## trigonal Ta2W2Se5Te3 (P3m1)
r2SCAN results
calculated bandgap energy: 0.00 eV